{"compound": "TaScSbP", "space_group": "P-6m2, hexagonal", "system": "P-6m2 ordering, 30% unlike pairs", "method": "DFT (PBEsol)", "volume [Å³ per atom]": 19}